First-principles data

Q: What does r²SCAN give for LiMgHgCd [F-43m, cubic]?
A: The E_compound − E_competing phases is 56 meV atom⁻¹ and the N(E_F) is 0.23 per eV per atom.

Task: estimate the r²SCAN result for RhPd3Be4 [Im-3m, cubic].
Answer: E_compound − E_competing phases -6 meV atom⁻¹ and N(E_F) 0.13 per eV per atom

Task: estimate the HSE result for LiMgGaTeO6 [R3, rhombohedral].
Answer: E_compound − E_competing phases 40 meV atom⁻¹

Q: What does r²SCAN give for Ba(SCN)2 [C2/m]?
A: The E_compound − E_competing phases is 165 meV atom⁻¹.

Q: What does r²SCAN give for YCdSn [I4/mmm, tetragonal]?
A: The E_compound − E_competing phases is -12 meV atom⁻¹ and the N(E_F) is 0.27 per eV per atom.

Task: estimate the r²SCAN+rVV10 result for K3Li2Th3P4 [P-3m1, trigonal].
Answer: E_compound − E_competing phases 40 meV atom⁻¹ and N(E_F) 0.48 per eV per atom

Task: estimate the r²SCAN result for ZrBe2 [P63/mmc, hexagonal].
Answer: E_compound − E_competing phases 18 meV atom⁻¹ and N(E_F) 0.25 per eV per atom

Q: What does r²SCAN+rVV10 give for NaLi3I4 [Pca21]?
A: The E_compound − E_competing phases is 28 meV atom⁻¹.

Q: What does r²SCAN give for BaC8 [P6/mmm, hexagonal]?
A: The E_compound − E_competing phases is 6 meV atom⁻¹ and the N(E_F) is 0.21 per eV per atom.

Task: estimate the r²SCAN+rVV10 result for Hf2Ge2Te5Se [P3m1, trigonal].
Answer: E_compound − E_competing phases 33 meV atom⁻¹, cohesive energy E_c 4.34 eV atom⁻¹ and N(E_F) 0.17 per eV per atom

Task: estimate the r²SCAN result for ZrO2 [Pnma, orthorhombic].
Answer: E_compound − E_competing phases 21 meV atom⁻¹

Task: estimate the r²SCAN+rVV10 result for BaIn2Sb2 [P-6m2, hexagonal].
Answer: E_compound − E_competing phases 26 meV atom⁻¹ and N(E_F) 0.01 per eV per atom

Q: What does r²SCAN give for CaPO3F [P21/m, monoclinic]?
A: The E_compound − E_competing phases is 47 meV atom⁻¹.

Q: What does r²SCAN+D4 give for Hg2MoO4 [P2/c, monoclinic]?
A: The E_compound − E_competing phases is 39 meV atom⁻¹.

Q: What does r²SCAN give for SnSbTe [P4/nmm]?
A: The E_compound − E_competing phases is 44 meV atom⁻¹ and the N(E_F) is 0.17 per eV per atom.

Q: What does r²SCAN give for BeSi2As2 [I-4m2, tetragonal]?
A: The E_compound − E_competing phases is 13 meV atom⁻¹.

Task: estimate the r²SCAN+rVV10 result for Ti5AlC3H [R3m, rhombohedral].
Answer: E_compound − E_competing phases 33 meV atom⁻¹ and N(E_F) 0.46 per eV per atom

Task: estimate the r²SCAN+rVV10 result for Rb2Zn2AsP [P-6m2, hexagonal].
Answer: E_compound − E_competing phases 9 meV atom⁻¹

Task: estimate the r²SCAN result for Pb2AlTaO6 [Fm-3m, cubic].
Answer: E_compound − E_competing phases 45 meV atom⁻¹

Q: What does r²SCAN+rVV10 give for Na2MgGeS4 [Pc, monoclinic]?
A: The E_compound − E_competing phases is 28 meV atom⁻¹.

Task: estimate the r²SCAN+rVV10 result for YP12I3 [P-1, triclinic].
Answer: E_compound − E_competing phases 25 meV atom⁻¹

Q: What does r²SCAN give for Si3P2 [C2/m, monoclinic]?
A: The E_compound − E_competing phases is 35 meV atom⁻¹.

Q: What does r²SCAN+rVV10 give for Na4In2H [Cmmm, orthorhombic]?
A: The E_compound − E_competing phases is 48 meV atom⁻¹ and the N(E_F) is 0.34 per eV per atom.

Q: What does r²SCAN give for SnPO3F [P1]?
A: The E_compound − E_competing phases is 27 meV atom⁻¹.